Ag8Al in I4/mmm by r2SCAN => formation energy per atom 0.0 eV atom⁻¹
CdAg₂SiTe₃S in #8 by HSEsol => computed direct band gap 1.20 eV, bandgap calculated with spin–orbit coupling (SOC) 1.09 eV, density 5.73 g/cc, ΔE vs. competing phases 57 meV atom⁻¹
LaCo3Ga2 in P6/mmm by r2SCAN => total magnetic moment per atom 0.0 μB per atom
La2O(CN2)2 in C2/c by r2SCAN+rVV10 => total magnetic moment per atom 0.0 μB per atom
ordered NiGe₀.₇₅Si₀.₂₅ in #11, (102) facet, spin-unpolarized by r2SCAN => vacuum work function 5.0 eV
GaCu₂BS₄ in #82 by PBEsol, with HSE06's band energies => electron weighted mobility μ_w (mobility × DOS mass^(3/2)) 120 cm²/Vs, c-axis electron mobility 120 cm²/Vs
Zr₆ON₅ in #12, (10-1) facet by r2SCAN => vacuum work function 2.1 eV
antiperovskite InLa₃O in #221 by phonons alone in r2SCAN, at 300 K => electron mean free path λ (300 K) 7.5 nm, electron-phonon resistivity ρ_e-ph at T = 300 K 26.64 micro-ohm cm